Q: What does r²SCAN give for CsLaGe2O6 (space group P4/mmm) (on the lattice of CsLaSn2O6)?
A: The density of states within about 0.2 eV of the Fermi level is 0.205 states/eV per atom.

Task: estimate the WC result for monoclinic NbTe2 (space group C2/m) (+4.5% biaxial strain in the (010) plane).
Answer: density of states within about 0.2 eV of the Fermi level 0.472 states/eV per atom

Task: estimate the r²SCAN result for BaMgF2 (barium magnesium fluoride) (space group R-3m, no. 166).
Answer: density of states within about 0.2 eV of the Fermi level 0.110 states/eV per atom

Task: estimate the GGA-PBEsol result for NiIn4Ag intermetallic (space group P4/mmm, no. 123) (+1% isotropic strain within the (001) plane).
Answer: density of states within about 0.2 eV of the Fermi level 0.413 states/eV per atom, energy relative to the unstrained cell 1.247 meV/atom and mean in-plane stress, positive in tension 1.145 GPa

Task: estimate the GGA-PBEsol result for Al2Au2Sn intermetallic (space group P3m1, no. 156) (using the Ga2Au2Sn cell parameters).
Answer: density of states within about 0.2 eV of the Fermi level 0.407 states/eV per atom

Task: estimate the GGA-PBEsol result for CuSnSb2 (space group I-42d).
Answer: density of states within about 0.2 eV of the Fermi level 0.509 states/eV per atom

Task: estimate the r²SCAN result for Ti2Nb2MoNi intermetallic (space group P4mm, no. 99) (-1.5% isotropic strain within the (110) plane).
Answer: density of states within about 0.2 eV of the Fermi level 0.991 states/eV per atom, energy relative to the unstrained cell 3.350 meV/atom and mean in-plane stress, positive in tension -2.423 GPa

Task: estimate the r2SCAN+SOC result for ZrCr2SiC4 (space group P3m1).
Answer: density of states within about 0.2 eV of the Fermi level 0.477 states/eV per atom